{"formula": "Y2NiSi3", "sg": "P6/mmm", "case": "neutral B interstitial, 24-atom cell, from the pure elements", "xc": "r²SCAN", "defect formation enthalpy ΔHf [eV]": 1.29}
{"formula": "MnKSbCl6", "sg": "P312, #149", "case": "neutral K interstitial, 27-atom cell, chemical potentials of the pure elements", "xc": "r²SCAN", "defect formation enthalpy ΔHf [eV]": -1.00}